Within PBEsol, the band of the wag of CH2 bonded to C and Si (mixed with the rock of CH3 bonded to C; one mode per cell) at the reacting site after the step O-H* + Si(nPr)(OMe)3 → O-Si(nPr)(OMe)2* + MeOH on amorphous SiO2 surface model (OH coverage = 4.1 nm⁻²) (1.5 nm² cell) (remark: such values missed their lab check in r2SCAN+rVV10; one small patch, and a learned potential made the glass; the product may have lower forms) is found to have a harmonic wavenumber of 1182 cm-1. Within PBEsol, polar orthorhombic (Pca21) HfO2 with Ti on 6.25% of the cation sites (stress-free, one quasi-random Hf30Ti2O64 cell, uniform polarization reversal with the polar and spacer layers swapping roles) (remark: the same calculation in r2SCAN+rVV10 missed its lab check; real films switch at far lower fields) is found to have an intrinsic coercive field from the path's steepest slope (forward) of 13.1 MV/cm and an intrinsic coercive field from the path's steepest slope (backward) of 13.1 MV/cm. Within ωB97M-V/SMD//B3LYP-D4 with no outer waters, the aqueous conversion of [Hf(OH)2(H2O)6]²⁺ (dodecahedral, singlet) to [Hf(OH)2(H2O)4]²⁺ (octahedral, singlet) (balanced by liquid water) (remark: not checked against measurements) is found to have a standard Gibbs energy change at 25 °C of -8.2 kJ/mol. Within DD-r2SCAN, In on Si's site in diamond cubic Si [Fd-3m] (net spin 1 μB at charge 0 and 0 μB at charge -1) (remark: depends on the cell's size; such values missed their lab check) is found to have a relaxation energy (charge 0, from the geometry of charge -1) of 0.02 eV, a Huang Rhys factor (charge 0, from the geometry of charge -1) of 0.98, an effective phonon energy (charge 0, along the 0/-1 configuration coordinate) of 24 meV, a relaxation energy (charge -1, from the geometry of charge 0) of 0.03 eV, a Huang Rhys factor (charge -1, from the geometry of charge 0) of 1.1 and an effective phonon energy (charge -1, along the 0/-1 configuration coordinate) of 29 meV. Silicon replacing antimony at the intrinsic stacking fault on the (111) plane in indium(III) antimonide (InSb) [F-43m, #216] (charge -1) was studied in r2SCAN (VASP) (remark: not checked against measurements; uncertain by about 0.005 eV from the potential step across the fault), where its segregation energy (on the site nearest the fault plane, negative if bound, from the side of the polar fault on which the guest's energy is lower) equals 0.041 eV and its segregation energy (on the lowest site near the fault, negative if bound, from the side of the polar fault on which the guest's energy is lower) equals 0.013 eV. cluster of 6 Pd atoms on Cu(100) (lowest form found, unreacted with the surface) was studied in r2SCAN+rVV10 (remark: this method missed its lab check; a larger cell may hold a lower, longer shape; this method wrongly makes the bulk metal magnetic), where its energy per atom relative to the bulk metal equals 0.14 eV. Within r2SCAN, an O atom (bonded to 1 In and 2 Zn; 2.64 Å from the defect) at interstitial H (charge +1; as a hydroxyl; nearest metals Zn at 2.4 Å, Zn at 2.5 Å, In at 2.7 Å, Ga at 3.5 Å and In at 3.6 Å) in amorphous InGaZnO4 of low density (5.24 g/cm³) (remark: such values missed their lab check; a learned potential made the glass) is found to have a quadrupole coupling C_Q of ¹⁷O of 4.74 MHz and a field-gradient asymmetry η of 0.53. Within HSE06, a C_O center in alpha-aluminium oxide [R-3c, #167] (charge +3, spin 1/2, about C1 symmetry, nucleus: Al with 5 O at 1.76 to 2.07 Å and 1 C at 2.16 Å, 2.16 Å from the atom with the most spin) (remark: the isotropic part lacks core polarization) is found to have an isotropic ²⁷Al hyperfine coupling a of 32.8 MHz and an axial ²⁷Al hyperfine coupling b (A∥ = a + 2b) of 5.33 MHz. a near-interface O vacancy with both H and F added, for a-HfO2 on a-InGaZn4O7 (0.2 Å into the amorphous HfO2 from interface 1) was studied in TASK (remark: one site in one model; shallow levels aren't counted; includes a wider rearrangement of the stack), where its stable charge across the gap of amorphous InGaZn4O7 equals 2 e. P on C's site next to interstitial N in 4H-SiC [P63mc] (in its lowest form at each charge) was studied in r2SCAN (remark: the pair may not be bound; not checked against measurements), where its lowest principal value of the elastic dipole (positive if it expands the crystal) (charge +2, Fermi level at the valence band top) equals 1.9 eV, its middle principal value of the elastic dipole (positive if it expands the crystal) (charge +2, Fermi level at the valence band top) equals 29.2 eV and its highest principal value of the elastic dipole (positive if it expands the crystal) (charge +2, Fermi level at the valence band top) equals 48.3 eV. Within r2SCAN + T-matrix and Boltzmann transport, the phosphorus monovacancy (V_P) in zinc-blende gallium(III) phosphide (charge +3, no free-carrier scattering, 1e20 defects/cm³) (remark: this method missed its lab check on dopants that give free carriers; the defect's scattering is probably a little low; a lower structure may have been missed; this charge state may not be the stable one) is found to have a mean phonon-defect scattering rate (0.5 THz) of 0.11 ns⁻¹, a mean phonon-defect scattering rate (1 THz) of 2.1 ns⁻¹, a mean phonon-defect scattering rate (1.5 THz) of 14 ns⁻¹, a mean phonon-defect scattering rate (2 THz) of 61 ns⁻¹ and a mean phonon-defect scattering rate (3 THz) of 110 ns⁻¹. Within r2SCAN+rVV10, a surface Si atom (bonded to 6 Ni, and to Ti of the adsorbate; 1.4 Å below the adsorbate-free surface's top heavy atom) beside reacted TiCl4 (split into Cl3Ti (on Ni and Si) and Cl (on Si)) on clean NiSi(010) (Pnma setting, b the shortest axis) (coverage 0.89 per nm²) (remark: the thin slab distorts; the surface is metastable, as it has a lower form; other products may be lower) is found to have a shortest bond length Si-Ni of 2.27 Å, a longest bond length Si-Ni of 2.53 Å and a bond length Si-Ti (to the adsorbate) of 2.52 Å.